Simulation summary

According to r2SCAN+rVV10, Sr₂AgAsTe [P6₃/mmc, No. 194] has a D<sub>calc</sub> of 5.52 g/cm^3, a ΔE vs. competing phases of 9 meV per atom and a cohesive energy E<sub>c</sub> of 3.88 eV per atom.

According to r²SCAN, K<sub>2</sub>Mg<sub>3</sub>Mo<sub>6</sub>O<sub>16</sub> [#164] has a D<sub>calc</sub> of 4.78 g/cm^3, a ΔE vs. competing phases of 35 meV per atom and a cohesive energy E<sub>c</sub> of 5.50 eV per atom.

At the r²SCAN level, Hf<sub>9</sub>TiSnO<sub>21</sub> [#2] shows a D<sub>calc</sub> of 9.31 g/cm^3, a ΔE vs. competing phases of 29 meV per atom and a cohesive energy E<sub>c</sub> of 7.48 eV per atom.

According to r2SCAN+rVV10, KSr<sub>2</sub>Ni<sub>5</sub>Ge<sub>5</sub> [#129] has a D<sub>calc</sub> of 5.93 g/cm^3, a ΔE vs. competing phases of 32 meV per atom, a cohesive energy E<sub>c</sub> of 4.26 eV per atom and a DOS at the Fermi level of 0.62 per eV per atom.

According to r2SCAN+rVV10, NiRu8Zn7Sb8 [Fm-3m] has a D<sub>calc</sub> of 9.12 g/cm^3, a ΔE vs. competing phases of 38 meV per atom, a cohesive energy E<sub>c</sub> of 4.05 eV per atom and a DOS at the Fermi level of 0.33 per eV per atom.

At the r2SCAN+rVV10 level, NaTi5O4 [P63mc] shows a D<sub>calc</sub> of 4.78 g/cm^3, a ΔE vs. competing phases of 27 meV per atom, a cohesive energy E<sub>c</sub> of 6.02 eV per atom and a DOS at the Fermi level of 0.21 per eV per atom.

At the r²SCAN level, Pt<sub>3</sub>Ga<sub>2</sub>Si<sub>4</sub> [#59] shows a D<sub>calc</sub> of 9.46 g/cm^3, a ΔE vs. competing phases of -9 meV per atom, a cohesive energy E<sub>c</sub> of 5.15 eV per atom and a DOS at the Fermi level of 0.20 per eV per atom.

At the r²SCAN level, KNaTl2V2O7 [P3] shows a D<sub>calc</sub> of 5.26 g/cm^3 and a cohesive energy E<sub>c</sub> of 4.86 eV per atom.

At the r²SCAN level, Ca<sub>5</sub>Mg<sub>4</sub>N<sub>6</sub> [#12] shows a D<sub>calc</sub> of 2.95 g/cm^3, a ΔE vs. competing phases of 60 meV per atom and a cohesive energy E<sub>c</sub> of 3.98 eV per atom.

Measurements on KAgSe (P4/nmm) find a density of 4.84 g/cm³ (PbFCl type, X-ray density, X-ray diffraction). According to r2SCAN+rVV10, KAgSe [#129] has a D<sub>calc</sub> of 4.93 g/cm^3, a ΔE vs. competing phases of 8 meV per atom and a cohesive energy E<sub>c</sub> of 3.06 eV per atom.

At the HSE level, Y<sub>7</sub>TiGeW<sub>7</sub>O<sub>32</sub> [#1] shows a D<sub>calc</sub> of 7.10 g/cm^3 and a ΔE vs. competing phases of 182 meV per atom.

According to r2SCAN+rVV10, Li<sub>4</sub>CdGe<sub>2</sub>Te<sub>2</sub>Se<sub>5</sub> [#1] has a D<sub>calc</sub> of 4.34 g/cm^3, a ΔE vs. competing phases of 15 meV per atom and a cohesive energy E<sub>c</sub> of 3.25 eV per atom.

According to r²SCAN, Pb2ScZr4N4 [P-3m1] (no spin) has a D<sub>calc</sub> of 8.13 g/cm^3, a cohesive energy E<sub>c</sub> of 6.17 eV per atom and a DOS at the Fermi level of 0.258 per eV per atom.

According to r2SCAN+rVV10, Hg<sub>32</sub>Be<sub>7</sub>RhSe<sub>40</sub> [#81] has a D<sub>calc</sub> of 7.72 g/cm^3, a ΔE vs. competing phases of 55 meV per atom, a cohesive energy E<sub>c</sub> of 2.39 eV per atom and a DOS at the Fermi level of 0.01 per eV per atom.

At the r2SCAN+rVV10 level, AcO [P3m1] shows a D<sub>calc</sub> of 8.82 g/cm^3 and a cohesive energy E<sub>c</sub> of 6.31 eV per atom.

According to r2SCAN+D4, Bi3SbS6 [P21/m] has a D<sub>calc</sub> of 6.02 g/cm^3 and a ΔE vs. competing phases of 22 meV per atom.

At the r²SCAN level, La<sub>4</sub>CrHfRu<sub>2</sub>O<sub>12</sub> [#14] shows a D<sub>calc</sub> of 7.69 g/cm^3, a ΔE vs. competing phases of 89 meV per atom and a cohesive energy E<sub>c</sub> of 6.55 eV per atom.

According to HSE, epsilon1-Cu<sub>3</sub>Ge [#59] has a D<sub>calc</sub> of 8.57 g/cm^3.

According to r2SCAN+rVV10, Cu<sub>4</sub>Sn<sub>3</sub>Sb [#194] has a D<sub>calc</sub> of 8.21 g/cm^3, a ΔE vs. competing phases of 9 meV per atom, a cohesive energy E<sub>c</sub> of 3.72 eV per atom and a DOS at the Fermi level of 0.37 per eV per atom.

At the r2SCAN+rVV10 level, Ba<sub>2</sub>Bi [#139] shows a D<sub>calc</sub> of 6.04 g/cm^3, a ΔE vs. competing phases of 20 meV per atom, a cohesive energy E<sub>c</sub> of 3.34 eV per atom and a DOS at the Fermi level of 0.41 per eV per atom.

According to r²SCAN, NaZrPd<sub>6</sub> [#123] has a D<sub>calc</sub> of 9.81 g/cm^3, a ΔE vs. competing phases of 33 meV per atom, a cohesive energy E<sub>c</sub> of 4.40 eV per atom and a DOS at the Fermi level of 0.73 per eV per atom.

According to r²SCAN, Pd<sub>15</sub>Se<sub>2</sub> [#47] has a D<sub>calc</sub> of 10.44 g/cm^3, a ΔE vs. competing phases of 52 meV per atom, a cohesive energy E<sub>c</sub> of 3.97 eV per atom and a DOS at the Fermi level of 1.19 per eV per atom.

Measurements on AlO(OH) (diaspore, Pnma) find a density of 3.44 g/cm³ (single crystal). According to r2SCAN+rVV10, AlO(OH) [P63mc] has a D<sub>calc</sub> of 3.19 g/cm^3, a ΔE vs. competing phases of 29 meV per atom and a cohesive energy E<sub>c</sub> of 5.47 eV per atom.

According to r²SCAN, Y<sub>2</sub>RuIr [#51] has a D<sub>calc</sub> of 8.74 g/cm^3, a ΔE vs. competing phases of 133 meV per atom, a cohesive energy E<sub>c</sub> of 5.93 eV per atom and a DOS at the Fermi level of 0.61 per eV per atom.